Calculated properties

Within HISS+SOC, the ordered HgS₀.₆Se₀.₄ (1 0 0) surface (C2) (slab thickness = 9.5 Å) is found to have an E_vac − E_CBM of 4.43 eV.
Within DFT (r2SCAN), a Zn_{Mg} center in intermetallic Mg₂TaPt₃ (P4/mmm) (1 out of 8) is found to have a substitution energy E_sub of 0.41 eV.